baddeleyite (zirconia), Pd dopant on a Zr site, charge -3, spin 1/2, about C1 symmetry, nucleus: Zr with 7 O at 2.06 to 2.32 Å, 2.93 Å from the atom with the most spin / PBEsol on HSE06 geometries (remark: hardly checked against measurements for such a metal; the isotropic part lacks core polarization) / anisotropic component (A∥ − A_iso)/2 of the ⁹¹Zr hyperfine tensor: -0.30 MHz
ordered Hf0.5Zr0.5O2 in #7, pair made of an O vacancy defect and a Ga dopant on a Hf site, polar orthorhombic phase, Hf and Zr in alternate (001) planes, charge 0, spin 1/2, on the O site with 2 Hf and 1 Zr at a mean 2.11 Å, about C1 symmetry, nucleus: Zr with 6 O at 2.01 to 2.19 Å, 3.98 Å from the atom with the most spin / DD-PBE0 on HSE06 geometries (remark: this charge is never the stable one; the isotropic part lacks core polarization) / anisotropic component (A∥ − A_iso)/2 of the ⁹¹Zr hyperfine tensor: -3.18 MHz